{"compound": "NbRh", "space_group": "P4/mmm", "method": "r2SCAN", "mean density of states in a window of roughly ±0.2 eV centred on EF [states/eV per atom]": 0.787, "avg. Fermi velocity vF [10⁵ m/s]": 6.301}
{"compound": "GaAl3N3P", "space_group": "Cm", "method": "PBEsol", "remark": "doubtful", "mean density of states in a window of roughly ±0.2 eV centred on EF [states/eV per atom]": 0.046}
{"compound": "Nb6CN2", "space_group": "P-31m", "method": "r2SCAN+SOC", "mean density of states in a window of roughly ±0.2 eV centred on EF [states/eV per atom]": 0.337}
{"compound": "Y2FeZnC", "space_group": "P4/mmm", "system": "ε_[110] = +1.2%, uniaxial", "method": "PBEsol", "mean density of states in a window of roughly ±0.2 eV centred on EF [states/eV per atom]": 0.413, "strain energy per atom [meV atom⁻¹]": 0.835, "uniaxial stress (tension positive) [GPa]": 1.293}
{"compound": "ordered Ta0.4Nb0.6N", "space_group": "P-6m2", "method": "LDA", "mean density of states in a window of roughly ±0.2 eV centred on EF [states/eV per atom]": 0.095}
{"compound": "VNbC2", "space_group": "Pmm2", "method": "optB86b-vdW", "mean density of states in a window of roughly ±0.2 eV centred on EF [states/eV per atom]": 1.000, "avg. Fermi velocity vF [10⁵ m/s]": 2.522}
{"compound": "Ti2TaSn", "space_group": "Ama2", "method": "WC", "mean density of states in a window of roughly ±0.2 eV centred on EF [states/eV per atom]": 1.511}
{"compound": "HfZrNiSi3", "space_group": "Amm2", "system": "at the lattice parameters of HfTiNiSi3", "method": "r2SCAN", "mean density of states in a window of roughly ±0.2 eV centred on EF [states/eV per atom]": 0.506}
{"compound": "W6MoRh", "space_group": "Cmmm", "method": "LDA (VWN)", "mean density of states in a window of roughly ±0.2 eV centred on EF [states/eV per atom]": 0.916}
{"compound": "WIr3", "space_group": "Pm-3m", "method": "rev-vdW-DF2", "mean density of states in a window of roughly ±0.2 eV centred on EF [states/eV per atom]": 0.725, "avg. Fermi velocity vF [10⁵ m/s]": 4.522}
{"compound": "RhCoPd2As2", "space_group": "P-4m2", "method": "TM", "mean density of states in a window of roughly ±0.2 eV centred on EF [states/eV per atom]": 0.183}
{"compound": "ReRuRhGe", "space_group": "F-43m", "method": "PBEsol", "mean density of states in a window of roughly ±0.2 eV centred on EF [states/eV per atom]": 1.835, "avg. Fermi velocity vF [10⁵ m/s]": 1.803}
{"compound": "ordered Sr1.5Ca0.5Li", "space_group": "P4/mmm", "method": "r2SCAN", "mean density of states in a window of roughly ±0.2 eV centred on EF [states/eV per atom]": 1.000, "polarization-averaged intraband plasma energy [eV]": 3.705, "ab-plane unscreened plasma frequency [eV]": 3.699, "bare c-axis plasma frequency ωp,c [eV]": 3.717, "⟨ρλ⟩ (orientational average) [10⁻¹⁶ Ω m²]": 18.73, "ρλ perpendicular to the c-axis [10⁻¹⁶ Ω m²]": 19.94}
{"compound": "Ga5P4Bi", "space_group": "R3m", "method": "LDA", "mean density of states in a window of roughly ±0.2 eV centred on EF [states/eV per atom]": 0.116}
{"compound": "Ta", "space_group": "Im-3m", "method": "vdW-DF3-opt1", "mean density of states in a window of roughly ±0.2 eV centred on EF [states/eV per atom]": 1.344, "avg. Fermi velocity vF [10⁵ m/s]": 6.062}
{"compound": "In4NAs2P", "space_group": "R3m", "method": "r2SCAN+rVV10", "mean density of states in a window of roughly ±0.2 eV centred on EF [states/eV per atom]": 0.084}
{"compound": "NbWPt2", "space_group": "Pmmm", "method": "OFR2", "mean density of states in a window of roughly ±0.2 eV centred on EF [states/eV per atom]": 0.741, "avg. Fermi velocity vF [10⁵ m/s]": 4.008}
{"compound": "ZrNb3C3", "space_group": "R3m", "system": "at p = 1.5 GPa", "method": "HSE03", "remark": "doubtful: the average over energy may be far from the value at the Fermi level itself, and can even change the other way", "mean density of states in a window of roughly ±0.2 eV centred on EF [states/eV per atom]": 0.599}
{"compound": "Rh2PtIn", "space_group": "I4/mmm", "method": "SG4", "mean density of states in a window of roughly ±0.2 eV centred on EF [states/eV per atom]": 1.301, "avg. Fermi velocity vF [10⁵ m/s]": 2.152}
{"compound": "TaPt3", "space_group": "Pm-3m", "method": "HSE06", "mean density of states in a window of roughly ±0.2 eV centred on EF [states/eV per atom]": 0.981, "avg. Fermi velocity vF [10⁵ m/s]": 3.005}
{"compound": "MgScNi", "space_group": "Cmcm", "method": "mBEEF", "mean density of states in a window of roughly ±0.2 eV centred on EF [states/eV per atom]": 0.692}
{"compound": "MoCo3", "space_group": "Pm-3m", "method": "PBEsol", "mean density of states in a window of roughly ±0.2 eV centred on EF [states/eV per atom]": 0.862, "avg. Fermi velocity vF [10⁵ m/s]": 2.397, "spin polarisation of the electronic states near the Fermi level [%]": -2.37, "maximum local spin moment [Bohr magnetons]": 0.205}
{"compound": "LuCuIn3", "space_group": "I4mm", "method": "MS-PBEl", "mean density of states in a window of roughly ±0.2 eV centred on EF [states/eV per atom]": 0.239}
{"compound": "Zr3N2", "space_group": "R-3m", "system": "at p = 3 GPa", "method": "HSE06", "remark": "doubtful: the average over energy may be far from the value at the Fermi level itself, and can even change the other way", "mean density of states in a window of roughly ±0.2 eV centred on EF [states/eV per atom]": 0.294}